We ran DFT (PBEsol) on NiRu2Sc3 [No. 123] and found that its bulk elastic modulus is 142 GPa.
When In4Mg6Ca [No. 187] is calculated with r2SCAN meta-GGA, the lattice parameter a is 8.344 Å and the cell parameter along the c axis is 4.545 Å.
When 1T-HfSe2 is calculated with rev-vdW-DF2, the theoretical band gap is 0.34 eV. Measurements on it find a band gap of 1.1 eV.
We ran DFT-LDA on an Y3LaS6(010) slab [No. 11] (7.9 Å film) and found that its conduction band minimum below the vacuum level is 3.91 eV.
When PtIr5W2 [No. 38] is calculated with r2SCAN meta-GGA, the lattice parameter a is 4.415 Å, the lattice parameter b is 5.536 Å and the cell parameter along the c axis is 9.540 Å.
We ran r2SCAN+rVV10 on Ta2WSe2Te4 [P3m1] and found that its electronic density of states near the Fermi level (within about 0.4 eV) is 0.534 states/eV per atom.
When lead-site chromium in litharge (PbO) (1 in 16) is calculated with r2SCAN+rVV10, the lattice parameter a is 3.972 Å, the cell parameter along the c axis is 4.972 Å, the avg. dopant–NN distance (4 neighbors) is 1.979 Å and the change in average atomic volume is -1.111 %.
We ran r2SCAN+D3(BJ) on tin-site aluminum (site 4 of 4) in ordered SnS1.5Se0.25Te0.25 [No. 156] (1 in 16) and found that its lattice parameter a is 3.712 Å, its cell parameter along the c axis is 24.02 Å, its avg. dopant–NN distance (6 neighbors) is 2.485 Å and its change in average atomic volume is -2.243 %.